Calculated properties

- MgCdAsCl (11-20) surface in P3m1, no. 156, slab thickness = 4.4 Å: HSE06 theoretical smallest direct gap 2.329 eV
- BaNiS2 in P4/nmm, no. 129: vdW-DF-cx theoretical Eg 0.00 eV
- NiCuZn2 (110) surface in Pmmm, no. 47, slab thickness = 6.3 Å: r2SCAN (remark: doubtful: it includes the strain energy of another functional's geometry) surface formation energy 1.40 J m⁻²
- Cd5HgS6 in P3m1, neutral Hg-on-Cd antisite (site 3 of 5), 36-atom cell, from the pure elements: PET-MAD-S 1.6 (machine-learned potential) energy of formation 1.22 eV